DFT results

AgTe2F9 in P-1; DFT (r2SCAN); incompressibility 28 GPa
MnSeO4 in Cmcm; r²SCAN+U; incompressibility 62 GPa